Calculated properties

We ran DFT (r2SCAN) on Br1 K1 O3 in #160 and found that its elastic constant (C11) is 49.3 GPa, its elastic constant (C12) is 14.7 GPa, its elastic constant (C13) is 15.5 GPa, its elastic constant (C33) is 23.7 GPa, its elastic constant (C44) is 17.8 GPa and its elastic constant (C14) is 0.3 GPa. We ran DFT (r2SCAN) on S1 Ta6 in #2 (for T = 300 K) (remark: metallic, and in good metals electrons carry most of the heat; the lattice part leaves out scattering by electrons, so may be too high) and found that its lattice thermal conductivity (a) is 7.2 W/(m K), its lattice thermal conductivity (b) is 7.2 W/(m K) and its lattice thermal conductivity (c) is 6.5 W/(m K). We ran r2SCAN+U and HSE06 on Mn1 Ni1 O6 Te1 in #102 and found that its largest shear thickness coupling k2 is 0.0 %, its largest clamped film e31f is 0.15 C/m² and its largest harvesting figure is 0.19 GPa. We ran r2SCAN + SOC on valence-band holes in O7 P2 Pt1 in #14 and found that its Seebeck coefficient at 600 K (doping 1e+18 per cm³) is 717 μV/K, its Seebeck coefficient at 600 K (doping 1e+19 per cm³) is 518 μV/K, its Seebeck coefficient at 600 K (doping 1e+20 per cm³) is 321 μV/K and its Seebeck coefficient at 600 K (doping 1e+21 per cm³) is 126 μV/K. We ran DFT (r2SCAN) on alpha-AgF2 in Pbca (remark: without LO-TO splitting) and found that its top optical phonon is 457 cm-1. We ran r2SCAN+U and PBEsol+U on Mn1 Se4 Ti1 V1 in #8 and found that its largest longitudinal e is 0.61 C/m², its largest longitudinal d is 7.6 pC/N, its largest shear d is 15.7 pC/N, its size of hydrostatic d is 3.8 pC/N, its largest longitudinal g is 41.3 mV m/N and its largest thickness coupling k2 is 2.2 %. When Mo1 O6 Sc2 V1 in #146 is calculated with r2SCAN+U and HSE06, the elastic constant (C11) is 319 GPa, the elastic constant (C12) is 171 GPa, the elastic constant (C13) is 145 GPa, the elastic constant (C33) is 267 GPa, the elastic constant (C44) is 72.3 GPa and the elastic constant (C14) is 0.1 GPa. When Cu1 S3 Sb1 in #148 is calculated with r2SCAN + SOC (remark: The undoped crystal's own electrons and holes change the coefficient by 10 μV/K or more up to 10¹⁸ per cm³ at 300 K, up to 10¹⁹ at 600 K and up to 10²⁰ at 900 K, and the second set's often at heavier doping and lower temperature too. Those values, of which some even have their sign reversed, hang on the gap, and on giving electrons and holes the same relaxation time. r2SCAN usually makes a gap too narrow. HSE06 gives these bands a gap of 0.86 eV), the undoped Seebeck coefficient (300 K) is -326 μV/K, the undoped Seebeck coefficient (600 K) is -132 μV/K and the undoped Seebeck coefficient (900 K) is -57 μV/K. When Mg2SnGeN4 in Pmn21 is calculated with DFT (r2SCAN), the mean on site force constant (Mg) is 186 N/m, the mean on site force constant (Sn) is 361 N/m, the mean on site force constant (Ge) is 423 N/m and the mean on site force constant (N) is 272 N/m. When Pb2(CO3)F2 in Pbcn is calculated with DFT (r2SCAN), the isochoric specific heat at 298 K is 0.300 J/(g K). When valence-band holes in H1 O5 P1 Si1 in #15 is calculated with r2SCAN + SOC, the Seebeck coefficient at 600 K (doping 1e+18 per cm³) is 753 μV/K, the Seebeck coefficient at 600 K (doping 1e+19 per cm³) is 555 μV/K, the Seebeck coefficient at 600 K (doping 1e+20 per cm³) is 358 μV/K and the Seebeck coefficient at 600 K (doping 1e+21 per cm³) is 171 μV/K. When holes in SrGeSe2 in Pmc21 is calculated with HSE06 + SOC, the highest power factor over relaxation time (with a coefficient of at least 100 microvolt per K, 300 K) is 8.6 ×10¹⁰ W/(m K² s).